Ti4C3Bi(11-20) (R-3m), slab thickness = 4.7 Å / mBEEF / work function: 3.97 eV
InSrBa2(110) (I-4), slab thickness = 10.0 Å / MS-B86bl / work function: 2.20 eV
MnB (Cmcm), (100) surface, 8.7 Å film / HSE / work function: 4.06 eV
Ir3Nb2Mg(110) (P4/mmm), slab thickness = 6.2 Å / HSE / work function: 4.42 eV
uranium borocarbide(100) (Cmcm), slab thickness = 7.2 Å / r²SCAN / work function: 3.29 eV
Pt2Mo(100) (Immm), slab thickness = 5.5 Å / GGA-PBEsol / work function: 5.10 eV
AgPt(110) (P4/nmm), slab thickness = 3.9 Å / GGA-PBEsol / work function: 5.26 eV
Fe11Si(010) (Cmmm), slab thickness = 17.7 Å / rMS-RPBEl / work function: 4.75 eV
CuPdCa3, (010) thin film, about 8 Å thick, orientation given in the ordered crystal's axes, with strontium in place of the outermost calcium / r²SCAN / work function: 2.70 eV
NiRu4Zr5(110) (P4/mmm), slab thickness = 4.5 Å / GGA-PBEsol / work function: 3.98 eV
Sr2Zn3 (Cmce), (110) surface, 9.9 Å film / r²SCAN / work function: 2.65 eV
GaHgTeI, Ge atom occupying a Ga lattice site in a sheet, 1 out of 9 / GGA-PBEsol (remark: doubtful) / work function: 4.30 eV
Ag3MnSe4(100) (I-42m), slab thickness = 14.6 Å / AM05 / work function: 5.37 eV
Sc2InSe (R-3m), (11-20) surface, 7.3 Å film / r2SCAN+SOC / work function: 3.33 eV
Hf3TiAs4 (P3m1), (11-20) surface, 5.6 Å film / r²SCAN / work function: 4.17 eV
NiYGeSi(001) (Cmcm), slab thickness = 6.0 Å / GGA-PBEsol / work function: 4.23 eV
PtCuSb(110) (F-43m), slab thickness = 10.7 Å / r2SCAN+SOC / work function: 4.81 eV
BiTb2O2(100) (I4/mmm), slab thickness = 7.7 Å / GGA-PBEsol / work function: 3.26 eV
ScYAsTe(11-20) (R3m), slab thickness = 10.0 Å / optPBE-vdW / work function: 3.74 eV
Al4Ga2La(100) (Cmmm), slab thickness = 4.2 Å / TM / work function: 4.02 eV
ScAuAg (P4/mmm), (110) surface, 5.0 Å film / r²SCAN / work function: 3.88 eV
Hf2PdAu3 (P4mm), (110) surface, 4.9 Å film / r²SCAN / work function: 4.53 eV
Cu2AgPt(110) (P4/mmm), slab thickness = 7.9 Å / HISS (remark: doubtful) / work function: 4.64 eV
CaMg3Zn (P21/m), (010) surface, 8.5 Å film / r²SCAN / work function: 3.36 eV